DFT-PBEsol gives YAgS₂ (No. 156) an εs of 14.3.
DFT-PBEsol predicts that HgZn4S4Se (Imm2) (remark: doubtful) has an εs of 11.8.
DFT-r2SCAN gives YLu₃C₂F₄ (No. 8) an εs of 23.6.
r2SCAN+D3(BJ) gives dilanthanum triselenide (No. 164) an εs of 18.5.